DFT results

α-cristobalite SiO2(101) with 4.9 single silanols per nm², band of the Si-O stretch of OH bonded to Al and Si (one mode per cell) at the reacting site after the step Al-O-H* + HfCl4 → Al-O-HfCl3* + HCl (earlier: AlMe3 monomer binds at O-H and loses Me as CH4, then H2O replaces the grafted group's Me with OH, releasing CH4 (twice)), 1.6 nm² cell by PBEsol (remark: such values missed their lab check in r2SCAN+rVV10; the product may have lower forms) → harmonic wavenumber 834 cm-1